Calculated properties

According to HSE06+D3, (C3AsN3BrF7)(C3AsN3F8)3 (P1) has a theoretical lowest direct bandgap of 5.19 eV, a theoretical electronic band gap E_g with SOC included of 5.09 eV, a ρ_calc of 2.55 g/cm3 and a decomposition energy (negative if stable) of 144 meV atom⁻¹.